SrPbLa2CoTe2O12 in R3 / HSE06 / formation energy -2.1 eV/atom
zirconium carbide Zr3C2 in P4/mbm / MACE-MPA-0 (machine-learned potential) / formation energy -0.2 eV/atom
Ir-Pt-Ni compound Ir2PtNi in P4/mmm / MACE-MPA-0 (machine-learned potential) / formation energy 0.1 eV/atom
Ta-Mo compound Ta4Mo in R-3m / RPA@r²SCAN / formation energy -0.1 eV/atom
La4NbSe2S in Fmmm / PBEsol / formation energy -1.2 eV/atom
niobium rhodium boride NbRh3B in Pm-3m / HSE06 (remark: doubtful: it includes the strain energy of another functional's geometry) / formation energy -0.4 eV/atom
Tl3Na6SbAs2O12 in I222 / SevenNet-0 (machine-learned potential) / formation energy -1.5 eV/atom
Rb2SI4 in I4/mmm / AM05 / formation energy -0.9 eV/atom
Zn2TeSe in P-4m2 / r²SCAN / formation energy -0.7 eV/atom
β-indium monoselenide in P6_3/mmc, initial space group P63/mmc / HSE06+D3(BJ) (remark: doubtful: it includes the strain energy of another functional's geometry) / formation energy -0.6 eV/atom [experiment: InSe (rhombohedral, R3m): formation enthalpy -118 kJ/mol (298 K)]
Cd2OSe in I-42d / PBEsol / formation energy -0.8 eV/atom
W-Ni compound WNi3 in P2_1/m / r²SCAN / formation energy 0.0 eV/atom